Calculated properties

crystal, space group, system, theory, remark, result
amorphous 1:4:1 indium-gallium-zinc oxide, -, "O atom (bonded to 1 In, 2 Ga and 1 Zn; 2.73 Å from the defect) at an O vacancy (charge 0; the missing O was bonded to 1 In, 1 Ga and 1 Zn; nearest metals In at 2.3 Å, Zn at 2.3 Å, Ga at 2.6 Å, Ga at 2.6 Å and Zn at 3.2 Å)", r2SCAN, such values missed their lab check; a learned potential made the glass; it may ionize in a larger cell; includes a lasting rearrangement of the glass, ¹⁷O C_Q -1.88 MHz; electric-field-gradient (EFG) asymmetry η 0.58
"the aqueous cleavage of the Zn-O bond of Zn(OH)(H2O)2-OGa(OH)2(H2O) (a cluster model of an oxide of In, Ga, Zn or Sn, such as IGZO or ITO) by H2O2 (keeping its O-O bond)", -, "3 further explicit waters, etchant at 1 mol/L, a path on which the metal first binds the new group", r2SCAN-D4/SMD//B3LYP-D4, "this method missed its lab check; the metal has fewer neighbors than in many solids, so may react far more easily than its film; the metal may hold too few waters; ωB97M-V's barriers on metals are below measured ones; forms with a further bridge, which can be much lower, were left out", Gibbs free energy of activation ΔG‡ at 25 °C for the greatest climb from the reactants or any previously reached minimum 20.3 kJ mol⁻¹; lg(k/s⁻¹) per bond from Eyring theory at 25 °C and c(etchant) = 1 mol/L 9.2
"6-atom Sb cluster adsorbed on H-passivated Si(100)-2×1, one H bonded to every dimer atom", -, "putative global minimum, unreacted with the surface", PBEsol, the same calculation in r2SCAN+rVV10 missed its lab check; rests on an intact structure that is metastable against reacting with the surface; a cluster changed between flat and heaped in this method; the flat form isn't level, "binding energy per atom relative to isolated adatoms (positive = bound) 1.81 eV; reaction energy for cluster(N) → cluster(N−1) + isolated adatom, all adsorbed 2.51 eV; binding energy per atom relative to free atoms (positive = bound) 2.67 eV; dissociation energy into adsorbed 4-atom and 2-atom clusters 1.65 eV; dissociation energy into adsorbed 3-atom and 3-atom clusters 3.04 eV"
polar orthorhombic HfO2, Pca21, "Sr dopant on a Hf site neighboring a H interstitial, charge 0, spin 1/2, about C1 symmetry, nucleus: Hf with 7 O at 2.01 to 2.26 Å, 2.08 Å from the atom with the most spin", DD-PBE0 on HSE06 geometries, this charge is never the stable one; the electron may be partly the host's own; the isotropic part lacks core polarization, isotropic hyperfine coupling constant of ¹⁷⁷Hf -25.1 MHz; axial part (A∥ − A_iso)/2 of the ¹⁷⁷Hf hyperfine tensor -0.76 MHz
beta-Ga2O3, C2/m, "Li on Ga's site next to Zn on Ga's site, in its lowest form at each charge", HSE06, the supercell may bias an open shell's anisotropy; not checked against measurements, "lowest eigenvalue of the elastic dipole tensor in charge state 0 (positive for lattice expansion) -1.2 eV; intermediate principal elastic dipole component, charge 0 (sign convention: positive = expansive) 7.0 eV; highest principal component of the elastic dipole tensor, P_max (charge state 0, positive for expansion of the host) 17.2 eV"
4H-SiC, -, "Ge dopant on a Si site neighboring a P dopant on a Si site, 4H polytype, charge +1, Cs symmetry, atom: the defect's P, with 4 C as neighbours", r2SCAN, -, "on-site force constant along the stiffest axis (all other atoms fixed) 31.0 eV/Å²; on-site IFC (intermediate axis, other atoms fixed) 30.8 eV/Å²; self-force constant along the softest principal axis with the rest of the lattice frozen 30.5 eV/Å²"
RhSi, Pnma, "P interstitial, another low-energy configuration, substitutional P on the Si sublattice with the ejected Si left off-lattice, P with 6 Rh and 2 Si neighbors and 0.07 Å from the closest Si site of the perfect crystal", r2SCAN, -, minimum P-Rh distance 2.34 Å; minimum P-Si distance 2.60 Å
gas-phase reaction Ta(CH3)3(NH2)Cl + NH3 → Ta(CH3)3(NH2)2 + HCl, -, -, transition-state theory with Eckart tunneling on CCSD(T)//ωB97X-D3(BJ), "the same calculation in ωB97M-V missed its lab check on rates; a lower saddle may exist; its basis overbinds saddles with such heavy atoms, so the barrier is probably too low", log10 of the high-pressure-limit rate constant (cm³ molecule⁻¹ s⁻¹) at 100 °C -23.9; log10 of the high-pressure-limit rate constant (cm³ molecule⁻¹ s⁻¹) at 200 °C -21.8; log10 of the high-pressure-limit rate constant (cm³ molecule⁻¹ s⁻¹) at 300 °C -20.3; log10 of the high-pressure-limit rate constant (cm³ molecule⁻¹ s⁻¹) at 400 °C -19.3
a single C adatom on Au(100), -, -, r2SCAN+rVV10, -, "minimum adatom–Au distance at the TS of the lowest-barrier hop 1.98 Å; transition-state height above the clean surface's topmost atom, for the lowest-barrier hop -0.22 Å; q_Bader at the saddle point of the easiest hop -0.36 e; absolute Hirshfeld spin moment of the adatom at the saddle point of the easiest hop 0.00 Bohr magnetons"
the reaction Mo(HBr)(NH2)Br* → Mo(NH2)Br* + HBr* on Mo/N-terminated β-Mo2N(001), -, -, harmonic transition-state theory on rev-vdW-DF2, this method missed its lab check on barriers; the program warned about an electronic state, "log10 k_b (s⁻¹ per site, unit coverages) at 300 °C 10.9"
amorphous 2:1:2 indium-gallium-zinc oxide, -, "O atom (neighbours Ga at 1.80 Å (which has 4 O), Ga at 1.89 Å (3 O), Zn at 1.95 Å (5 O); 3.0 Å from the defect) at an O vacancy with one H 3.2 Å away (charge -1; as H on metal; the missing O was bonded to 1 In, 1 Ga and 2 Zn; the metals nearest to the vacant site are Ga at 1.5 Å, In at 1.9 Å, Zn at 2.2 Å, In at 3.0 Å and In at 3.6 Å)", LAK ΔSCF on r2SCAN geometries, "not checked against measurements; a learned potential made the glass; metals trap two of the electrons, and in HSE06 such forms are almost never as stable as charge +1; without the cell's charged background, about 0.2 eV higher per unit of positive charge", O 1s core-level binding energy shift relative to the O average in the defect-free film -0.13 eV
rock salt GaN with Mg on 16.7% of the cation sites and Sn on 16.7% of the cation sites, -, "stress-free, one quasi-random Ga32Mg8Sn8N48 cell", r2SCAN+rVV10, -, effective coordination number around N 5.8; average first-shell bond length of N 2.141 Å
"Sc/Cl co-substituted polar orthorhombic ZrO2, Sc at 6.25% of the cation sublattice and Cl at 3.12% of the anion sublattice", -, "zero stress, single Zr30Sc2O62Cl2 SQS, single domain, axis 1 ∥ long axis, axis 3 ∥ P (fluorite reference)", r2SCAN+rVV10, not checked against measurements, piezoelectric constant e33 -1.84 C m⁻²; piezoelectric constant e31 -1.83 C m⁻²; piezoelectric constant e32 -1.98 C m⁻²; piezoelectric constant e15 -0.31 C m⁻²; piezoelectric constant e24 0.64 C m⁻²
gaseous Cu(thd)2, -, "name: bis(2,2,6,6-tetramethyl-3,5-heptanedionato)copper", ωB97X-D3(BJ), -, "net atomic charge of copper in the Hirshfeld scheme 0.65 e; Hirshfeld charge on each 2,2,6,6-tetramethyl-3,5-heptanedionato ligand -0.32 e; net Hirshfeld spin population at the Cu site 0.70; Hirshfeld spin population on each 2,2,6,6-tetramethyl-3,5-heptanedionato ligand 0.15"
ordered Mg0.75Cd0.25Te, P-43m, "Ti interstitial, ordered phase of the alloy", HSE06, "a lower state may be missing; spin-orbit coupling matters here, and is left out; less sure for a partly filled d or f shell; the host's gap may be too narrow; this method missed its lab check", (+1/+2) CTL above the VBM 1.42 eV; (+1/+2) CTL below the CBM 1.33 eV
argon at the Σ7 (321)[-111] symmetric tilt grain boundary in body-centered cubic molybdenum, -, "solute on the Mo site 0.6 Å away from the interface plane, boundary area of 0.93 nm² per solute atom", r2SCAN, this method missed its lab check, "solute segregation energy, referenced to a substitutional site in bulk Mo (negative values favour segregation) -1.76 eV"
F-terminated m-HfO2(-111) (18.3 F nm⁻²), -, "reaction Hf(OCH3)* + F* + Si(CH3)3(OCH3)(g) → Hf(OCH3)2* + SiF(CH3)3(g) at a top Hf atom (originally bonded to 6 F; already out on the surface, 6.3 Å from its lattice site), rebuilt surface structure, A_cell = 1.31 nm²", rev-vdW-DF2//r2SCAN+rVV10, "not checked against measurements; includes a rearrangement of the surface; the surface has many rebuilt forms, and lower ones may exist; the surface is metastable, as it has a lower form", ligand uptake energy (negative = exothermic) -0.30 eV
silicon vacancy on the (110)-oriented surface of C11b-structured WSi2 terminated by both Si and W atoms, -, non-reconstructed surface, RPBE + transition-state theory with r2SCAN vibrations, the same calculation in r2SCAN missed its lab check on pure metals' adatoms; this ideal face wouldn't be stable in equilibrium; may not be converged with the cell's size, "log10 of the surface diffusion coefficient for mass transport times layer thickness, δD_s in cm³/s, at 100 °C along [-110] for the stoichiometric crystal -34.7; log10 of the surface diffusion coefficient for mass transport times layer thickness, δD_s in cm³/s, at 300 °C along [-110] for the stoichiometric crystal -26.1; log10 of the surface diffusion coefficient for mass transport times layer thickness, δD_s in cm³/s, at 400 °C along [-110] for the stoichiometric crystal -23.8"
bilayer of MoSiGeN4 (N-Si-N-Mo-N-Ge-N from the bottom) in AbBcBbA BcCaCcB stacking, -, "atomic planes listed from the bottom, A/B/C for anions and a/b/c for cations", optB86b-vdW, not checked against measurements, energy of the valence band top measured from the vacuum level above -5.901 eV; CB edge position vs. top vacuum level -4.965 eV
amorphous 2:3:1 indium-gallium-zinc oxide, -, "Ga atom (bonded to 4 O; 3.35 Å from the defect) at interstitial H (charge -1; as a hydroxyl; nearest metals Zn at 2.4 Å, Zn at 2.5 Å, In at 2.6 Å, Ga at 2.9 Å and Ga at 3.3 Å)", r2SCAN, "such values missed their lab check; a learned potential made the glass; metals trap two of the electrons, and in HSE06 such forms are almost never as stable as charge +1; includes a lasting rearrangement of the glass", ⁷¹Ga C_Q 8.5 MHz; electric-field-gradient (EFG) asymmetry η 0.70
"B_Si associated with H near the HfO2/SiO2/Si0.75Ge0.25(001) interface, Si0.75Ge0.25 strained to Si", -, "0.0 Å inside Si0.75Ge0.25 from interface 1, the top Si0.75Ge0.25 (001) surface capped by SiO2", HSE06, one site in one model, M_tot (spin) for charge state 0 0.00 Bohr magnetons
bare In0.5Ga0.5As (110) substrate, -, "C atom (bonded to 3 H and C; one of 2 alike) of intact adsorbed iPrOH, at a coverage of 0.69/nm²", PBEsol ΔSCF on r2SCAN+rVV10 geometries, "its lab check passed, but had no case like this; the alloy is an ordered stand-in", "C 1s binding energy (referenced to the vacuum level of the adsorbate-free surface, calibrated to one measured line) 290.11 eV"
Co diffusion along the coincidence interface of Cu(001) with TiN(001), -, "13:9 surface unit cells, twist angle 33.7°, in-plane strain in TiN of 1.5% and 1.5%", r2SCAN, this method missed its lab check; an idealized interface; may depend on the cell's width, Co interstitial(cy) energy relative to the Co ground-state configuration there 0.44 eV
beta-Si3N4, -, "Os dopant on a Si site, charge +2, spin 1, about Cs symmetry, nucleus: Si with 4 N at 1.71 to 1.76 Å, 3.02 Å from the atom with the most spin, mean of 2 alike", r2SCAN on HSE06 geometries, the ground state is unsure, net unpaired spin inside the atomic Voronoi polyhedron 0.011 electrons